formula	space group	case	theory	electron affinity (EA) [eV]	measured
Ti₂VO₅	C2/c, No. 15	(100) slab, top layer VO, then O, from the bulk band edges	HSE06	3.09	-
Ba₂ZnSi₂O₇	C2/c, No. 15	(001) slab, top layer O, then Ba and SiO, from the bulk band edges	HSE06	1.19	-
spinel ZnIn₂O₄	Fd3̄m, No. 227	(111) slab, top layer half a layer of In, then Zn, from the bulk band edges	r2SCAN	3.91	-
K₂CuP₄O₁₂	Cc, No. 9	(010) slab, top layer 2 O, then 2 P, from the bulk band edges	HSE06	5.29	-
CaZrTeO₆	P3̄1c, No. 163	(101̄2) slab, top layer O, then O, O and O, from the bulk band edges	HSE06	3.53	-
Cs₂Mn(SO₄)₂·6H₂O	P2₁/c, No. 14	(102̄) slab, top layer H, then H and H, from the bulk band edges	r²SCAN+U	0.81	-
CaBiVO5	Pbca	(010) surface, ending in O over Ca, from the bulk band edges	HSE06	2.29	-
Al2TeSe4	I4/m	(110) surface, ending in half a plane of Te over Se, from the bulk band edges	HSE06	3.46	-
TiO2-II	Pbcn	(110) surface, ending in O over Ti, from the bulk band edges	HSE06	4.16	TiO2 (phase not stated): electron affinity = 4.8 eV (single crystal, (110) face, derived from measured work function minus bulk Fermi level depth, UPS and conductivity)
MgZn₂F₆	P4₂/mnm, No. 136	(001) slab, top layer ZnF₂, then MgF₂, from the bulk band edges	HSE06	2.01	-
Ba₃SiO	Imma, No. 74	(011) slab, top layer half a layer of Ba, then O, from the bulk band edges	HSE06	1.71	-
Cu3NbTe3Se	R3m	(10-11) surface, ending in half a plane of Cu over Te, from the bulk band edges	HSE06	3.29	-
NH₄Sn(SO₄)F	P2₁/c, No. 14	(001) slab, top layer HO (out of HO₂), then O, NS (out of NHS), H (out of NHS), O, 2 H, F, O (out of HO₂), Sn, Sn, HO₂, F, O, 2 H, O, NHS, NHS, O, 2 H, O, F, HO₂ and Sn, from the bulk band edges	r²SCAN+rVV10	2.85	-
YRhO₃	Pnma, No. 62	(010) slab, top layer half a layer of Rh, then O, from the bulk band edges	r2SCAN	4.82	-
V₉Te₈	P1, No. 1	(100) slab, top layer 2 Te, then V, from the bulk band edges	HSE06	4.90	-
Ag₃In₂(PO₄)₃	C2/c, No. 15	(100) slab, top layer O, then O and Ag₃P, from the bulk band edges	HSE06	3.96	-
K2PdP2	Cmcm	(110) surface, ending in K over P, from the bulk band edges	HSE06	0.45	-
ordered ZnTe₀.₂Se₀.₈	I4̄m2, No. 119	(001) slab, top layer half a layer of Zn, then Se, Zn, Se, Zn and Te, from the bulk band edges	r2SCAN	3.80	-
BaSr₅O₆	C2/m, No. 12	(131) slab, top layer BaSr₅O₆, then BaSr₅O₆, from the bulk band edges	HSE06	-0.02	-
ordered AlSb₀.₅As₀.₅	P4̄m2, No. 115	(001) slab, top layer half a layer of Al, then Sb, from the bulk band edges	r²SCAN+rVV10	4.22	-
Y₂Ti₂O₇	C2/m, No. 12	(010) slab, top layer Y, then 2 O, from the bulk band edges	r2SCAN	1.49	-
MnTi₂O₄	I4₁/a, No. 88	(110) slab, top layer O, then Ti₂O₂, from the bulk band edges	r²SCAN+U	2.92	-
Ga₂SnTe	I4̄2d, No. 122	(110) slab, top layer half a layer of Ga₂SnTe, then Ga₂SnTe and Ga₂SnTe, from the bulk band edges	r²SCAN+rVV10	4.29	-
Na₂Pd₃O₄	Immm, No. 71	(013) slab, top layer NaO, then Pd, from the bulk band edges	r2SCAN	3.26	-
Gd₂CuO₄	Cmce, No. 64	(111) slab, top layer O, then 2 Cu, from the bulk band edges	HSE06	3.42	-
Ba₂Gd(BO₃)₂Cl	P2₁/m, No. 11	(100) slab, top layer O, then Ba, from the bulk band edges	r2SCAN	1.15	-
Mn₂Nb₂O₇	C2/m, No. 12	(010) slab, top layer Mn, then 2 O, from the bulk band edges	HSE06	3.03	-
Sr2FeSbO6	I4/m	(110) surface, ending in O over FeSbO2, from the bulk band edges	r²SCAN+U	3.66	-
Mg3BN3	P4/mmm	(100) surface, ending in half a plane of Mg2N over MgBN2, from the bulk band edges	HSE06	2.02	-
BiTeSe	C2/m, No. 12	(101̄) slab, top layer Te, then Bi, from the bulk band edges	r²SCAN+rVV10	4.57	-
KBiP₂S₆	P2₁, No. 4	(100) slab, top layer S, then S, from the bulk band edges	HSE06	3.63	-
calcite-type ScBO₃	-	(101̄7) slab, top layer half a layer of ScO₂, then BO, from the bulk band edges	r2SCAN	2.61	-